Q: What does CCSD(T)//ωB97X-D3(BJ) give for the gas-phase dissociative electron attachment e⁻ + LiCp → Li⁻ + Cp (remark: not checked against measurements)?
A: The thermochemical threshold energy at 0 K is 3.08 eV.

Task: estimate the PBE0-D3(BJ)//ωB97X-D3(BJ) result for the dissociative attachment of a free electron to CH2FO (gas phase, products CH2F⁻ and O) (parent molecule: fluoromethoxy radical) (remark: not checked against measurements).
Answer: thermochemical threshold energy at 0 K 4.40 eV

Task: estimate the ωB97M-V//ωB97X-D3(BJ) result for dissociative electron ionisation of isolated SnF(OH)3 (products: SnF(OH)2, OH⁺, 2 e⁻) (remark: not checked against measurements).
Answer: thermochemical threshold energy at 0 K 16.66 eV

Task: estimate the CCSD(T)//ωB97X-D3(BJ) result for the gas-phase dissociative electron attachment e⁻ + Si2H5Cl → SiH2ClSiH2⁻ + H (parent molecule: chlorodisilane) (remark: not checked against measurements).
Answer: thermochemical threshold energy at 0 K 1.57 eV

Q: What does r2SCAN-D4//ωB97X-D3(BJ) give for the gas-phase dissociative electron attachment e⁻ + MoCp2(OH) → MoCp2 + OH⁻ (remark: not checked against measurements)?
A: The thermochemical threshold energy at 0 K is 1.57 eV.

Q: What does r2SCAN-D4//ωB97X-D3(BJ) give for the gas-phase ion-pair formation e⁻ + Mo(NtBu)2(OH) → Mo(NtBu)2⁺ + OH⁻ + e⁻ (remark: not checked against measurements)?
A: The thermochemical threshold energy at 0 K is 9.29 eV.

Task: estimate the CCSD(T)//ωB97X-D3(BJ) result for the gas-phase electron-impact dissociative ionization CrOCl + e⁻ → O⁺ + CrCl + 2e⁻ (remark: not checked against measurements; a large triples correction).
Answer: thermochemical threshold energy at 0 K 18.70 eV

Q: What does PBE0-D3(BJ)//ωB97X-D3(BJ) give for the gas-phase dissociative electron attachment e⁻ + InMe2(NC4H8) → InMe(NC4H8)⁻ + CH3 (ligand: pyrrolidino) (remark: not checked against measurements)?
A: The thermochemical threshold energy at 0 K is 1.07 eV.

Q: What does r2SCAN-D4//ωB97X-D3(BJ) give for the gas-phase ion-pair formation e⁻ + Pd(hfac) → Pd⁺ + hfac⁻ + e⁻ (hfac: hexafluoroacetylacetonato) (remark: not checked against measurements)?
A: The thermochemical threshold energy at 0 K is 7.71 eV.

Task: estimate the r2SCAN-D4//ωB97X-D3(BJ) result for the gas-phase ion-pair formation e⁻ + Ir(acac)(cod) → Ir(cod)⁺ + acac⁻ + e⁻ (acac: acetylacetonato, cod: 1,5-cyclooctadiene) (remark: not checked against measurements).
Answer: thermochemical threshold energy at 0 K 8.25 eV

Q: What does r2SCAN-D4//ωB97X-D3(BJ) give for the gas-phase dissociative ionization e⁻ + Ge(OMe)4 → Ge(OMe)3 + OCH3⁺ (rearranged) + 2 e⁻ (remark: not checked against measurements)?
A: The thermochemical threshold energy at 0 K is 10.96 eV.

Task: estimate the ωB97M-V//ωB97X-D3(BJ) result for the dissociative attachment of a free electron to OsOF3 (gas phase, products OsF3⁻ and O) (remark: not checked against measurements).
Answer: thermochemical threshold energy at 0 K 2.49 eV

Task: estimate the ωB97M-V//ωB97X-D3(BJ) result for the gas-phase dissociative ionization e⁻ + CuH(hfac) → CuH⁺ + hfac + 2 e⁻ (hfac: hexafluoroacetylacetonato) (remark: not checked against measurements).
Answer: thermochemical threshold energy at 0 K 12.10 eV

Task: estimate the r2SCAN-D4//ωB97X-D3(BJ) result for the SiBr2 + Br⁻ channel of DEA to gaseous SiBr3 (remark: not checked against measurements).
Answer: thermochemical threshold energy at 0 K -0.84 eV

Q: What does B2GP-PLYP-D3(BJ)//ωB97X-D3(BJ) give for the HfCl2 + Br⁻ channel of DEA to gaseous HfCl2Br (remark: not checked against measurements; spin-contaminated)?
A: The thermochemical threshold energy at 0 K is 1.33 eV.

Task: estimate the PBE0-D3(BJ)//ωB97X-D3(BJ) result for the gas-phase dissociative electron attachment e⁻ + InMe2(NMe2) → InMe2 + NMe2⁻ (remark: not checked against measurements).
Answer: thermochemical threshold energy at 0 K 2.14 eV